{"formula": "Zn3STe2 (100)", "sg": "#119", "case": "4.2 Å film", "xc": "PBEsol", "remark": "doubtful: it includes the strain energy of another functional's geometry", "surface energy σ [J/m2]": 0.3}
{"formula": "CrB-type ZrNi (010)", "case": "14.8 Å film", "xc": "PBEsol", "surface energy σ [J/m2]": 1.7}
{"formula": "In2TeSe", "sg": "R3m", "case": "sheet, 1 layer", "xc": "PBE+D3(BJ)", "cleavage energy [J/m2]": 0.3}
{"formula": "TiNbSi4", "sg": "Pmma", "case": "(100) surface, 7.1 Å film", "xc": "r²SCAN", "remark": "doubtful: it includes the strain energy of another functional's geometry", "surface energy σ [J/m2]": 1.6}
{"formula": "K5Cl4Br", "sg": "#166", "xc": "PBE", "calculated largest eigenvalue gap in the neighborhood of the Fermi level [eV]": 4.497, "calculated energy separation between the highest filled and lowest empty states [eV]": 4.497}
{"formula": "Sc2InGaO6 (10-10)", "sg": "#164", "case": "11.7 Å film", "xc": "PBE", "calculated lowest direct band-gap energy E_dir [eV]": 2.167}
{"formula": "brookite (TiO2)", "case": "(010) slab, 9.2 Å film", "xc": "HSE06", "calculated lowest direct band-gap energy E_dir [eV]": 4.187, "measured": "bulk TiO2 (brookite, Pbca): band gap = 3.2 eV"}
{"formula": "Ni4P2SbAsS4", "sg": "P1", "xc": "PBE", "average distance between Sb and its 4 nearest neighbours [Å]": 2.486}
{"formula": "FeTe2", "case": "(010)-oriented film, about 9 Å thick, with Se for the outermost Te", "xc": "PBEsol", "mean nearest-neighbour (NN) spacing [Å]": 2.433, "distance between the outermost atomic planes [Å]": 7.698, "substituent–host NN distance in the slab [Å]": 2.342}
{"formula": "Nb4S3Se5", "sg": "#156", "case": "Cl_Se (site 5 of 5), 1 in 15", "xc": "LDA", "remark": "doubtful: it includes the strain energy of another functional's geometry", "substitutional energy [eV]": -1.1}
{"formula": "CuPt-ordered In2PAs", "case": "neutral Li_i, 28-atom cell, from the pure elements", "xc": "PBE", "remark": "doubtful: it includes the strain energy of another functional's geometry", "defect formation enthalpy ΔH_f [eV]": -0.3}
{"formula": "TiMo (010)", "sg": "#65", "case": "16.4 Å film", "xc": "r²SCAN", "density of states N(E) averaged over approximately E_F ± 0.2 eV [states/eV per atom]": 1.080}